Calculated properties

r2SCAN meta-GGA run on tetragonal Pd2ZnBi [P4/mmm] finished: plasma frequency = 5.94 eV, rms Fermi velocity = 8.22 ×10⁵ m/s, resistivity times mean free path = 12.3 ×10⁻¹⁶ Ω m², lowest plasma frequency = 5.07 eV, highest plasma frequency = 6.33 eV, resistivity times mean free path along best axis = 11.0 ×10⁻¹⁶ Ω m²
r2SCAN meta-GGA run on monoclinic Rb5Re2N6 [C2/c] finished: field gradient Vzz (Re) = 21.2 ×10²¹ V/m², field gradient's asymmetry (Re) = 0.50, quadrupole coupling size (Re) = 996 MHz, highest NQR line (Re) = 286 MHz